Calculated properties

crystal	space group	case	theory	remark	surface energy [J/m²]
Cs2BiF6	No. 225	(110) surface, 9.9 Å film	SevenNet-0 (machine-learned potential)	-	0.06
Y2ScZr3N6	No. 12	(010) surface, 9.8 Å film	r2SCAN+SOC	doubtful: it includes the strain energy of another functional's geometry	2.54
Hf5TaFe4	P4/mmm	(101) surface, 9.2 Å film	MACE-MPA-0 (machine-learned potential)	-	2.36
KGdS2	R-3m	(11-20) surface, 6.1 Å film	DFT (PBEsol)	-	0.81
ScBiO3	No. 14	(100) surface, 13.0 Å film	SevenNet-0 (machine-learned potential)	-	0.34
Ta3WMo8	No. 71	(001) surface, 14.3 Å film	EAM (force field)	-	2.34
Ta2Pt	No. 140	(100) surface, 12.7 Å film	DFT (PBEsol)	-	2.82
Ti2MoNi	No. 123	(110) surface, 4.4 Å film	SevenNet-l3i5 (machine-learned potential)	-	1.62
Cu2HfSe2Te	No. 12	(110) surface, 7.7 Å film	r2SCAN+rVV10	doubtful: it includes the strain energy of another functional's geometry	0.67
HgPbO3	No. 148	(11-20) surface, 11.6 Å film	MACE-MPA-0 (machine-learned potential)	-	0.59
BaSrTe2	P4/mmm	(110) surface, 6.8 Å film	DFT (PBEsol)	-	0.29
Nb4WGe3	No. 140	(101) surface, 11.4 Å film	DFT (r2SCAN)	-	1.98
MgWRh2	P4/mmm	(110) surface, 6.1 Å film	MS-PBEl	doubtful: it includes the strain energy of another functional's geometry	2.22
KNa2P	Fm-3m	(110) surface, 7.6 Å film	DFT (r2SCAN)	-	0.51
La4CoBi2	I4/mmm	(100) surface, 7.4 Å film	SevenNet-l3i5 (machine-learned potential)	-	0.35
LiO	No. 62	(001) surface, 15.4 Å film	rVV10	doubtful: it includes the strain energy of another functional's geometry	1.15
Na2CN2	No. 12	(100) surface, 11.8 Å film	hybrid DFT (HSE06)	-	0.58
MnRh5In4	No. 123	(110) surface, 4.5 Å film	PET-OMat-S (machine-learned potential)	-	1.21
Hf2N	Pnnm	(010) surface, 5.4 Å film	hybrid DFT (HSE06)	doubtful: it includes the strain energy of another functional's geometry	2.65
LiCaAs	No. 129	(100) surface, 10.5 Å film	LAK	doubtful: it includes the strain energy of another functional's geometry	0.89
KSr2RuO5	No. 71	(010) surface, 9.1 Å film	MACE-MPA-0 (machine-learned potential)	not the ground state	0.86
Pt4Ag	No. 12	(100) surface, 12.2 Å film	DFT (r2SCAN)	-	1.88
HgZn2Te3	No. 156	(11-20) surface, 6.6 Å film	DFT (r2SCAN)	-	0.25
Sc2MnRh3	No. 65	(100) surface, 8.7 Å film	DFT (LDA)	doubtful: it includes the strain energy of another functional's geometry	2.26